r2SCAN meta-GGA predicts that the interface between crystalline Ti<sub>3</sub>WC<sub>4</sub> and a-ZrO<sub>2</sub>, with 2 interfacial O atoms per nm² (remark: a learned potential made the glass; this method failed its lab check) has an EWF of 5.081 eV.
r2SCAN meta-GGA predicts that the interface between crystalline Al<sub>3</sub>Tc and a-ZrO<sub>2</sub>, with 2 interfacial O atoms per nm² (remark: a learned potential made the glass; this method failed its lab check) has an EWF of 3.738 eV.
r2SCAN meta-GGA gives the interface between crystalline Hf<sub>3</sub>ScN<sub>4</sub> and a-ZrO<sub>2</sub>, with 2 interfacial O atoms per nm² (remark: a learned potential made the glass; this method failed its lab check) an EWF of 3.712 eV.
r2SCAN meta-GGA gives the interface between crystalline Ag<sub>3</sub>Ta and a-Al<sub>2</sub>O<sub>3</sub>, with 4.5 interfacial O atoms per nm² (remark: a learned potential made the glass; this method failed its lab check) an EWF of 4.847 eV.
r2SCAN meta-GGA predicts that the interface between MnNi and a-Al<sub>2</sub>O<sub>3</sub> (remark: a learned potential made the glass; this method failed a lab check: effective work function on HfO₂) has an EWF of 4.545 eV.
r2SCAN meta-GGA predicts that the interface between AgSc and a-SiO<sub>2</sub> (remark: a learned potential made the glass) has an EWF of 3.387 eV and a work function of the separated electrode of 3.154 eV.
r2SCAN meta-GGA gives the interface between largely disordered BaRe and a-HfO<sub>2</sub> (remark: a learned potential made the glass; this method failed its lab check) an EWF of 3.197 eV.
r2SCAN meta-GGA predicts that the interface between crystalline Pd<sub>3</sub>Pt and a-Al<sub>2</sub>O<sub>3</sub>, with 7 interfacial O atoms per nm² (remark: a learned potential made the glass; this method failed its lab check) has an EWF of 7.042 eV.
r2SCAN meta-GGA gives the interface between crystalline MoWN<sub>2</sub> and a-HfSiO<sub>4</sub>, with 2 interfacial O atoms per nm² (remark: a learned potential made the glass; this method failed its lab check) an EWF of 4.654 eV.
r2SCAN meta-GGA predicts that the interface between Mg<sub>3</sub>Ir and a-SiO<sub>2</sub> (remark: a learned potential made the glass) has an EWF of 3.211 eV and a work function of the separated electrode of 3.192 eV.
r2SCAN meta-GGA predicts that the interface between crystalline HfN and a-HfO<sub>2</sub>, with 2 interfacial O atoms per nm² (remark: a learned potential made the glass; this method failed its lab check) has an EWF of 3.553 eV.
r2SCAN meta-GGA predicts that the interface between largely disordered BeTi and a-Al<sub>2</sub>O<sub>3</sub>, with 2 interfacial O atoms per nm² (remark: a learned potential made the glass; this method failed its lab check) has an EWF of 3.687 eV.
r2SCAN meta-GGA predicts that the interface between largely disordered SrW and a-HfO<sub>2</sub>, with 4.5 interfacial O atoms per nm² (remark: a learned potential made the glass; this method failed its lab check) has an EWF of 3.289 eV.
r2SCAN meta-GGA predicts that the interface between crystalline Cr and a-HfO<sub>2</sub> (remark: a learned potential made the glass; this method failed its lab check) has an EWF of 4.034 eV.
r2SCAN meta-GGA gives the interface between crystalline NbTaN<sub>2</sub> and a-HfSiO<sub>4</sub>, with 7 interfacial O atoms per nm² (remark: a learned potential made the glass; this method failed its lab check) an EWF of 5.718 eV.
r2SCAN meta-GGA predicts that crystalline Zr3Tc on amorphous Al2O3 with 4.5 O/nm² between them (remark: a learned potential made the glass; this method failed its lab check) has an EWF of 3.475 eV.
r2SCAN meta-GGA predicts that the interface between crystalline Zr<sub>3</sub>Tc and a-Al<sub>2</sub>O<sub>3</sub> (remark: a learned potential made the glass; this method failed its lab check) has an EWF of 3.931 eV.
r2SCAN meta-GGA predicts that the interface between Cd<sub>3</sub>Y and a-Al<sub>2</sub>O<sub>3</sub> (remark: a learned potential made the glass; this method failed a lab check: effective work function on HfO₂) has an EWF of 3.674 eV.
r2SCAN meta-GGA predicts that the interface between crystalline HfTaC<sub>2</sub> and a-HfO<sub>2</sub>, with 7 interfacial O atoms per nm² (remark: a learned potential made the glass; this method failed its lab check) has an EWF of 3.684 eV.
r2SCAN meta-GGA predicts that the interface between largely disordered Cu<sub>3</sub>Sr and a-HfSiO<sub>4</sub>, with 7 interfacial O atoms per nm² (remark: a learned potential made the glass; this method failed its lab check) has an EWF of 3.735 eV.
r2SCAN meta-GGA predicts that the interface between HfSn and a-Al<sub>2</sub>O<sub>3</sub> (remark: a learned potential made the glass; this method failed a lab check: effective work function on HfO₂) has an EWF of 3.952 eV.
r2SCAN meta-GGA gives the interface between crystalline W<sub>3</sub>TaN<sub>4</sub> and a-HfSiO<sub>4</sub>, with 2 interfacial O atoms per nm² (remark: a learned potential made the glass; this method failed its lab check) an EWF of 5.700 eV.
r2SCAN meta-GGA predicts that crystalline Nb3Ag on amorphous HfO2 with 4.5 O/nm² between them (remark: a learned potential made the glass; this method failed its lab check) has an EWF of 4.040 eV.
r2SCAN meta-GGA predicts that the interface between largely disordered Zr<sub>3</sub>Rh and a-Al<sub>2</sub>O<sub>3</sub>, with 2 interfacial O atoms per nm² (remark: a learned potential made the glass; this method failed its lab check) has an EWF of 3.649 eV.